Simulation summary

At the DFT-HSE06 level, interstitial Ni in monoclinic HfO2 (space group P21/c) (in its lowest form at each charge) (remark: the supercell may bias an open shell's anisotropy; not checked against measurements) shows a dΔE_f/dε for (001) in-plane biaxial strain (positive in tension), q = +1, ε$_{F}$ = 0 at the VBM of -124 meV/% and a rate of change of formation energy with axial tensile strain, stress applied along [100] only, charge +1, electron chemical potential at the valence band maximum of -56 meV/%. According to ωB97X-D3(BJ), the reactant complex of the gas-phase protolysis Ru(acac)2(CO)2 + N2H4 → Ru(NH2NH)(acac)(CO)2 + Hacac (singlet; Hacac: acetylacetone (enol), acac: acetylacetonate) has a relative entropy at 298 K and 1 bar (vs. separated reactants) of -158.5 J/(mol K) and a Hirshfeld charge of the first reactant fragment of -0.16 e. At the HSE06 ΔSCF on r²SCAN geometries level, the hafnium–nitrogen complex (Hf$_{\mathrm{Y}}$–N$_{\mathrm{O}}$) in cubic Y$_{2}$O$_{3}$ (charge 0, on the Y site with 6 O at 2.25 to 2.33 Å, atom: O with 1 Hf at 2.12 Å and 3 Y at 2.33 to 2.38 Å, 2.1 Å from the defect) (remark: such values missed their lab check) shows an O 1s binding energy shift with respect to the pristine bulk of 0.21 eV. According to DFT-HSE06, the vacancy–vacancy complex (V$_{\mathrm{In}}$–V$_{\mathrm{O}}$) in bixbyite In$_{2}$O$_{3}$ (on In bonded to 6 O at 2.19 Å on average, magnetization 1 μB per cell at charge 0 and 0 μB per cell at charge -1) (remark: one charge is never the lowest (negative U); such energies were too low in their lab check) has a vertical photoionization energy for electron emission from charge state -1 of 2.18 eV. According to DFT-r2SCAN, a free-standing 1.05 nm thick (0001) film of VSi2 (space group P6222) (5 atomic layers) (remark: not checked against measurements; magnetic here, unlike the bulk, perhaps spuriously) has a per-atom excess energy E$_{exc}$ vs. bulk (0 K) of 0.309 eV/atom and an excess energy per unit nominal surface area at 0 K of 2.09 J/m2. At the r²SCAN on HSE06 geometries level, a gallium substitutional on silicon in 3C-SiC (space group #216) (3C polytype, charge 0, spin 1/2, about C3v symmetry, nucleus: C with 3 Si at 1.85 to 1.87 Å and 1 Ga at 1.98 Å, 3.29 Å from the atom with the most spin, mean of 3 alike) (remark: in a test radical the isotropic part was over 25% off the all-electron value) shows an isotropic ¹³C hyperfine coupling constant of 5.44 MHz and a b(¹³C) (where A∥ = a + 2b) of 4.95 MHz. At the PBEsol with a finer k-mesh on r²SCAN+rVV10 geometries level, a shorted capacitor of wurtzite Zn0.67Mg0.33O (0001) between Al-ended IrAl(001) electrodes (8 cation planes thick, ordered alloy with zigzag chains of the rarer cation, CsCl-type IrAl strained to fit the film, single domain) (remark: the same calculation in r2SCAN+rVV10 missed its lab check; the electrode is strained by up to 6.2%; an interface reacted; a band edge is near the Fermi level in r2SCAN+rVV10, so carriers may spill into the film; includes any change in the interface's bonding) shows a Δφ$_{Bn}$ on switching P from pointing toward the electrode to pointing away from it of -0.55 eV. At the r²SCAN+rVV10 level, Si-doped polar orthorhombic Hf$_{0.75}$Zr$_{0.25}$O$_{2}$ (Pca2₁) with Si on 6.25% of cation sites (zero pressure, one Hf$_{23}$Zr$_{7}$Si$_{2}$O$_{64}$ SQS) shows an average volume per cation of 33.16 Å3 and an avg. polar displacement of anions vs. ideal fluorite lattice sites of 0.217 Å. At the RPBE//rev-vdW-DF2 level, the reaction CHOH* → COH* + H* on Al/Ru-terminated RuAl(110) (remark: the saddle is mainly another motion than the bond's breaking) shows an activation barrier relative to the adsorbed reactant of 0.25 eV. At the DFT (LDA) level, Ga/Mo co-substituted anatase TiO$_{2}$ with 2 Ga and 1 Mo on the Ti sublattice per 8 f.u. (lowest-energy ordering found, mechanically free, monoclinic Cm, ideal anatase axes chosen so that a ≤ b) (remark: the same calculation in r2SCAN+rVV10 missed its lab check) shows a fractional soft-mode contribution to ε$_{ion}$ along a of 0.47. According to HISS + one-dimensional multiphonon theory with HSE06 coupling, Sb on Zn's site in ZnTe (space group F-43m) (net spin 0 μB at charge +1 and 1 μB at charge 0) (remark: one vibration describes it poorly; from an extrapolated curve; such values missed their lab check badly, and real capture can be far faster) has an electron trapping cross-section at room temperature, direct multiphonon mechanism, trap charge +1 before capture of 6.1e-14 cm². At the ωB97M-V//ωB97X-D3(BJ) level, gaseous BCl(hmds) (name: (bis(trimethylsilyl)amido)chloroboron) (remark: not checked against measurements) shows a first adiabatic ionization energy of 5.21 eV. At the r²SCAN ΔSCF on r²SCAN+rVV10 geometries level, a C atom (in CO; bonded to O, and to C and Si of the surface) of reacted CO (turned into C2H3O (with CH3 from the slab, on Si)) on a-SiO$_{2}$ terminated by OSi(CH3)3 (2.1 nm⁻²) and OH (2.1 nm⁻²) (0.69 nm⁻² coverage) (remark: not checked against measurements; one small patch, and a learned potential made the glass; the surface is metastable, as it has a lower form; other products may be lower) shows an initial-state contribution to the carbon 1s chemical shift from carbon bonded to oxygen in CO vapour of -1.33 eV. According to r²SCAN on r²SCAN+rVV10 geometries, a surface Si atom (bonded to 4 Ni and Si, and to Zn of the adsorbate; 0.1 Å below the adsorbate-free surface's top heavy atom) beside intact adsorbed ZnEt2 on clean (010) face of orthorhombic NiSi (Pnma, shortest axis b) (0.44 nm⁻² coverage) (remark: the thin slab distorts; the surface is metastable, as it has a lower form; at best metastable, as a reacted form is lower) has a ground-state QTAIM charge of Si of 0.34 e and a Bader atomic charge q(Si) in the core-hole final state, hole charge counted of -0.45 e. At the r²SCAN with HSE06 band edges level, a gold substitutional on gallium in cubic ordered Ga$_{0.75}$Al$_{0.25}$P (space group #215) (chemically ordered alloy, growth conditions giving the lowest formation energy, Δμ(Au) = 0 eV, Δμ(Ga) = -0.74 eV with respect to elemental Au and Ga) (remark: not checked against measurements) shows an E$_{f}$(q = +1, E$_{F}$ = E$_{VBM}$) of 1.73 eV, an E$_{f}$(q = 0, E$_{F}$ = E$_{VBM}$) of 1.90 eV, an E$_{f}$(q = -1, E$_{F}$ = E$_{VBM}$) of 2.66 eV, an E$_{f}$(q = -2, E$_{F}$ = E$_{VBM}$) of 3.93 eV and an E$_{form}$ (E$_{F}$ at midgap) of 1.52 eV. According to RPBE//r²SCAN+rVV10, the reaction H2 → H* + H* (dissociative adsorption) on clean (10$\bar{1}$0) surface of AlN (0.93 nm² surface cell) (remark: r2SCAN+rVV10 missed its lab check on barriers) has an activation energy with respect to the adsorbed reactant of 0.05 eV, a ΔE‡ measured from the infinitely separated reactants of -0.01 eV and a reverse barrier of 1.09 eV. At the r²SCAN molecular dynamics level, the recoil ejection of Ga(NH2) from the surface of (10$\bar{1}$0) surface of GaN with one NH$_{2}$ bonded to each surface Ga and one H bonded to each surface N (12.65 eV center-of-mass recoil of Ga(NH$_{2}$) along the outward normal, with its Ga atom 2.47 Å below the highest atom and 3 Ga-N bonds to the substrate, cell area 0.99 nm², T = 0 K, one trajectory) (remark: may be off, as the trajectory didn't conserve energy well) shows a Ga(NH$_{2}$) restoring force (t = 144.14 fs) of 0.07 eV/Å, a Ga(NH$_{2}$) restoring force (t = 202.39 fs) of -0.03 eV/Å and a Ga(NH$_{2}$) restoring force (t = 263.3 fs) of 0.02 eV/Å. According to r²SCAN ΔSCF on r²SCAN+rVV10 geometries, a surface Zn atom (bonded to 5 O; 3.2 Å below the adsorbate-free surface's top heavy atom) beside the adsorbed product of the step O-H* + O-AlMeCl* → (O)2AlCl* + CH4 (earlier: AlMe2Cl monomer binds at O-H and loses Me as CH4) on amorphous InGaZnO$_{4}$ bearing 6.9 OH groups per square nanometer (0.86 nm⁻² coverage) (remark: its lab check passed, but had no case like this; one small patch, and a learned potential made the glass; the surface is metastable, as it has a lower form; the product may have lower forms) has a Zn 2p3/2 binding energy shift relative to the substrate peak of 0.21 eV, a Zn 2p3/2 CLS in the initial-state approximation, relative to the substrate peak of -0.20 eV and a core-hole screening contribution to the Zn 2p3/2 BE shift relative to the substrate signal of 0.41 eV. At the harmonic transition-state theory on RPBE//rev-vdW-DF2 level, HCOOH* → HCO* + OH* on the Rh(211) surface with 1.7 (Cp) nm⁻² preadsorbed (surface cell area 1.78 nm²) (remark: the search may have missed a lower arrangement of the layer; any barrier to entering the layer is left out) shows a log10 γ (reaction probability per gas-phase collision with the surface, no blocking by the layer, 300 °C) of -9.3. According to binary-encounter-Bethe (BEB) theory on G0W0 levels//ωB97X-D3(BJ), gaseous Ga(OiPr) (name: isopropoxogallium) (remark: not checked against measurements) has an electron-impact ionization rate constant (Maxwellian EEDF, T$_{e}$ = 2 eV) of 3.8e-16 m³/s, an electron-impact ionization rate constant (Maxwellian EEDF, T$_{e}$ = 3 eV) of 3e-15 m³/s, an electron-impact ionization rate constant (Maxwellian EEDF, T$_{e}$ = 5 eV) of 1.9e-14 m³/s and an electron-impact ionization rate constant (Maxwellian EEDF, T$_{e}$ = 10 eV) of 9.6e-14 m³/s. At the DFT-HSE06 level, a near-interface O vacancy in a-SiO$_{2}$/β-Ga$_{2}$O$_{3}$($\bar{2}$01) (site 3.8 Å inside β-Ga$_{2}$O$_{3}$, measured from interface 2, coordinated by 3 Ga) (remark: one site in one model; this method missed its lab check) shows a thermodynamic transition level ε(+2/0) relative to the β-Ga$_{2}$O$_{3}$ VBM of 2.69 eV, a transition level below conduction band of β-Ga2O3 (+2/0) of 1.51 eV, a Fermi level above the amorphous SiO$_{2}$ VBM at which charge states +2 and 0 have equal formation energy of 3.08 eV and a (+2/0) charge transition level below the CBM of amorphous SiO$_{2}$ of 4.40 eV. At the DFT-r2SCAN level, O_i near the a-HfO$_{2}$/a-SiO$_{2}$ interface (host a-HfO$_{2}$, depth from interface 2: 3.4 Å, bonded neighbors: 2 O at q = +2, 4 Hf at q = -2) (remark: one site in one model; its depth differs with its charge; the same calculation in HSE06 missed its lab check) shows an effective correlation energy U_eff at charge state 0 of 2.34 eV. At the transition-state theory with Eckart tunneling on ωB97M-V//ωB97X-D3(BJ) (ωB97X-V for some structures) level, the gas-phase ligand exchange Mo((CH3)3CN)2(N(CH3)2)2 + AlH3 → MoH((CH3)3CN)2(N(CH3)2) + AlH2(N(CH3)2) (remark: not checked against measurements; in ωB97M-V at 300 °C it's limited by collisions, so only an upper bound; overstated, as the saddle lies below the reactants; the pair may be trapped as a complex) shows a log10 of the high-pressure-limit rate constant (cm³ molecule⁻¹ s⁻¹) at 100 °C of -9.4, a log10 of the high-pressure-limit rate constant (cm³ molecule⁻¹ s⁻¹) at 200 °C of -9.3, a log10 of the high-pressure-limit rate constant (cm³ molecule⁻¹ s⁻¹) at 300 °C of -9.3 and a log10 of the high-pressure-limit rate constant (cm³ molecule⁻¹ s⁻¹) at 400 °C of -9.3. According to DFT-HSE06, Ag on Hf's site in HfZrO4 (space group Pc) (polar orthorhombic phase, Hf and Zr in alternate (001) planes, charge 0, spin 1/2, about C1 symmetry, nucleus: Ag with 5 O at 1.99 to 2.53 Å, part of the defect, 2.53 Å from the atom with the most spin) has a net unpaired spin inside the atomic Voronoi polyhedron of 0.041 electrons, a site-projected net spin of s character (PAW sphere) of -0.001 electrons and a N$_{d}$↑ − N$_{d}$↓ in the atom's PAW sphere of 0.043 electrons. At the TASK level, an As vacancy near the HfO$_{2}$/Ga-terminated GaAs(001) interface (7.6 Å deep in GaAs, measured from interface 1 (upper cation-terminated (001) face of GaAs against HfO$_{2}$), 4 Ga neighbours) (remark: one site in one model; the same calculation in HSE06 missed its lab check) shows an effective correlation energy U_eff at charge state +2 of -0.54 eV, an effective correlation energy U_eff at charge state +1 of 1.30 eV and an effective correlation energy U_eff at charge state 0 of -0.15 eV. At the ωB97M-V//ωB97X-D3(BJ) level, B(CH$_{2}$CH$_{3}$)(CH$_{3}$)$_{2}$ + Zn(C$_{2}$H$_{5}$)$_{2}$ → B(CH$_{2}$CH$_{3}$)$_{2}$(CH$_{3}$) + Zn(C$_{2}$H$_{5}$)(CH$_{3}$) (gas-phase ligand exchange) (remark: not checked against measurements) shows a 298 K reaction enthalpy of -12.9 kJ mol⁻¹, a reaction Gibbs energy Δ$_{r}$G at 100 °C and 1 bar of -12.8 kJ mol⁻¹, a reaction Gibbs energy Δ$_{r}$G at 200 °C and 1 bar of -12.9 kJ mol⁻¹, a reaction Gibbs energy Δ$_{r}$G at 300 °C and 1 bar of -13.0 kJ mol⁻¹ and a reaction Gibbs energy Δ$_{r}$G at 400 °C and 1 bar of -13.1 kJ mol⁻¹. According to HSE06-D3(BJ)//r²SCAN+rVV10, the reaction Al(PMe3)2* + 3 F* → Al vacancy + AlF3(PMe3)2(g) at a top Al atom (originally bonded to 5 F) on α-AlF$_{3}$ (11$\bar{2}$0) surface (1.39 nm² surface cell) (remark: not checked against measurements; a state may be metastable) has an E$_{des}$(etch product) of 3.54 eV. According to binary-encounter-Bethe (BEB) theory on G0W0 levels//ωB97X-D3(BJ), gaseous RuCp(SiH3)(CO) (name: carbonyl(cyclopentadienyl)(silyl)ruthenium) (remark: not checked against measurements) has an electron-impact ionization rate constant (Maxwellian EEDF, T$_{e}$ = 2 eV) of 1.3e-15 m³/s, an electron-impact ionization rate constant (Maxwellian EEDF, T$_{e}$ = 3 eV) of 8.2e-15 m³/s, an electron-impact ionization rate constant (Maxwellian EEDF, T$_{e}$ = 5 eV) of 4.4e-14 m³/s and an electron-impact ionization rate constant (Maxwellian EEDF, T$_{e}$ = 10 eV) of 2e-13 m³/s. According to RPBE//r²SCAN+rVV10, bare Ta(110) following chlorine adsorption, 6.5 × 10¹⁴ cm⁻² Cl added (0.92 nm² surface cell) (remark: r2SCAN+rVV10 missed its lab check on level shifts) has a work function of 3.91 eV and a work function shift with respect to the unmodified surface of -0.72 eV. At the DLPNO-CCSD(T)/CBS//B3LYP-D4 plus ωB97M-V/SMD solvation level, the aqueous cleavage of the Si-B bond of SiF3-BH3⁻ (a cluster model of boron-doped silicon) by F⁻ (3 additional explicit water molecules, 1 M etchant, associative mechanism) (remark: this method missed its lab check; continuum solvation is poor at so high a charge) shows a ΔG of the product complex vs. separated reactants (25 °C) of -70.2 kJ mol⁻¹. According to r²SCAN on HSE06 geometries, the germanium–germanium complex (Ge$_{\mathrm{Al}}$–Ge$_{\mathrm{Al}}$) in α-Al$_{2}$O$_{3}$ (charge -1, spin 1/2, about C1 symmetry, nucleus: O with 3 Al at 1.83 to 1.94 Å and 1 Ge at 2.05 Å, 2.05 Å from the atom with the most spin) (remark: this charge is never the stable one; in a test radical the isotropic part was over 25% off the all-electron value) has a ¹⁷O hyperfine coupling (A$_{xx}$ + A$_{yy}$ + A$_{zz}$)/3 of -135 MHz and an anisotropic part b of the ¹⁷O hyperfine interaction (A∥ = a$_{iso}$ + 2b) of -20.7 MHz. According to DFT-r2SCAN, an O atom (bonded to 1 In, 1 Ga and 2 Zn at 1.90 to 2.22 Å) in amorphous In-Ga-Zn oxide (In:Ga:Zn = 5:1:3) (defect-free, quenched sample 6) (remark: such values missed their lab check; a learned potential made the glass) has a ¹⁷O quadrupolar coupling constant C_Q of 2.28 MHz and a η (EFG) of 0.45.